formula  symmetry  case  functional  remark  result
4H-carborundum  P63mc  complex formed by antisite C on the Si sublattice and a Mg-on-Si substitution, on the hexagonal site of Si and the quasi-cubic site of Si, net spin 2 μB at charge 0 and 1 μB at charge -1, in a metastable form at charge -1  DD-r2SCAN  the spin is unsure; the carrier changes its orbital on the way; such barriers missed their lab check, and real ones can be far lower  Marcus capture barrier (hole capture at charge -1) 0.17 eV
elemental silicon  -  complex formed by a Pt substitutional and an interstitial C atom, net spin 0 μB at charge 0 and 1 μB at charge -1, in a metastable form at charge 0  HSE06 hybrid DFT  the same atoms are lower as another defect; a lower electronic state was found; the carrier changes its orbital on the way; such barriers missed their lab check, and real ones can be far lower  Marcus capture barrier (electron capture at charge 0) 0.09 eV; Marcus capture barrier (hole capture at charge -1) 0.01 eV
m-hafnium dioxide  -  complex formed by a W-on-Hf substitution and a missing O atom, on the O site with 4 Hf neighbours at a mean 2.20 Å, net spin 2 μB at charge 0 and 3 μB at charge -1, in a metastable form at charge -1  DD-r2SCAN  such barriers missed their lab check, and real ones can be far lower  Marcus capture barrier (electron capture at charge 0) 0.00 eV